First-principles data

At the DFT-HSE06 level, a S atom occupying a B lattice site in primitive tetragonal YRh4B4 (1 of 16 replaced) shows a substitution energy of 0.74 eV.